DFT results

| compound | space group | method | result |
|---|---|---|---|
| PaHSeBr | R3m | r²SCAN+rVV10 | average interband ε₂ between 800 and 2500 nm 2.3 |
| Cs2NiO12Pu3 | R-3m | r²SCAN | energy above the ground-state hull 42 meV/atom; atomisation energy per atom 5.09 eV per atom; mass density 6.83 g/cm³; formation energy with SOC -2.411 eV per atom |